amorphous Ti51Te49 oxide by r²SCAN (remark: a learned potential made the glass) => static dielectric constant ε0 23.2
amorphous Si50Ti19Y17La14 oxide by r²SCAN (remark: a learned potential made the glass) => static dielectric constant ε0 12.0